DFT results

Task: estimate the r²SCAN ΔSCF result for an O atom (of a hydroxyl; neighbours In at 2.12 Å (which has 4 O), In at 2.41 Å (6 O), In at 2.58 Å (5 O); H at 1.006 Å; 1.01 Å from the defect) at an O vacancy holding two H (charge +2; as one H on metal and a hydroxyl; the missing O was bonded to 2 Ga and 1 Zn; nearest metals Ga at 1.9 Å, Ga at 1.9 Å, Zn at 2.6 Å, In at 3.6 Å and Ga at 3.8 Å) in amorphous InGaZnO4 of low density (5.24 g/cm³) (remark: a learned potential made the glass; without the cell's charged background, about 0.2 eV higher per unit of positive charge).
Answer: ΔEB(O 1s) with respect to the pristine-film O average 0.97 eV